First-principles data

formula, space group, case, theory, result
Cd3MnS3Se, Amm2, "(001) biaxial strain, ε = +1%", PBEsol, "maximum spin magnetic moment on a single atom 4.260 μB; magnetocrystalline anisotropy energy (MAE, easy axis positive) -0.002 meV atom⁻¹; E_MCA/V (easy axis positive) -0.012 MJ/m³; orbital magnetic moment μL of the most magnetic species 0.003 μB; elastic strain energy 0.670 meV atom⁻¹; average of the two in-plane principal stresses (tension taken as positive) 0.454 GPa"
Ba2MnO3, P-3m1, at a pressure of 16 GPa, PBEsol, maximum spin magnetic moment on a single atom 4.033 μB